We ran DFT (r2SCAN) on rhombohedral Sc8N5 [No. 166] and found that its λ at the reflectance dip is 410 nm and its reflectance R(λ_dip) is 20 %.
When LaRu2C2 [Fddd] is calculated with DFT (r2SCAN), the λ at the reflectance dip is 480 nm and the reflectance R(λ_dip) is 44 %.
When CaZrIr2 [P4/mmm] is calculated with DFT (r2SCAN), the λ at the reflectance dip is 430 nm and the reflectance R(λ_dip) is 37 %.
When Sr2IrO3 [Immm] is calculated with DFT (r2SCAN), the λ at the reflectance dip is 420 nm and the reflectance R(λ_dip) is 16 %.